First-principles data

r²SCAN predicts that Mg5In4Bi (P4/mmm) has a minimum Mg–In interatomic distance of 3.13 angstrom and a minimum Mg–Bi interatomic distance of 3.21 angstrom.